When ErNiAl4 (Cmcm, #63) is calculated with r2SCAN, the shear modulus is 66.7 GPa, the Young's modulus is 165 GPa, the Poisson ratio is 0.23, the density is 5.51 g/cm³, the hydrostatic bulk modulus is 103 GPa and the universal anisotropy index is 0.38.
We ran r2SCAN on AgHg2BS4 (Pmn21, #31) and found that its band centre from the valence band top (filled shells, S 3p) is -3.06 eV.
When Y2ZnGa (Fm-3m, #225) is calculated with r2SCAN, the bulk modulus is 69 GPa.
We ran r2SCAN+U+rVV10 on VSe2F5 (P-1, #2) and found that its bulk over shear modulus is 1.67, its longitudinal sound speed is 3.99 km/s, its transverse sound speed is 2.30 km/s, its mean sound speed is 2.56 km/s, its Debye temperature is 304 K and its minimum lattice thermal conductivity is 0.76 W/(m K).